Calculated properties

Crystal & Space group & Functional & Remark & Result \\
\hline
monoclinic ordered Mg₂Zr₀.₅Hf₀.₅O₄ & C2/m, No. 12 & DFT-PBEsol & - & conduction-band effective mass 1.15 m_e \\
Nb2S3Te & P3m1 & DFT (LDA) & doubtful: it includes the strain energy of another functional's geometry & formation energy per atom -1.0 eV per atom \\